- Sn$_{2}$Ge$_{2}$Si$_{3}$ (Cm, No. 8), Pb$_\text{Si}$ (site 4 of 6), 1 in every 18 substituted: r2SCAN a-axis lattice constant 7.186 angstrom, b-axis lattice constant 4.150 angstrom, lattice parameter c 23.86 angstrom, ⟨d⟩ from the doped site to its 4 NNs 2.693 angstrom, change in average atomic volume 1.757 %
- CdZn3STe3 (Amm2): HSE06 formation energy from the elements -0.65 eV/atom
- Cs2IrCl4Br2 (I4/mmm): MACE-MPA-0 (machine-learned potential) lowest zone-center optical phonon frequency (negative if imaginary) 30.89 cm⁻¹
- ZrNbN (P4/nmm), (101) surface, 9.1 Å film: r2SCAN surface energy γ 2.62 J/m²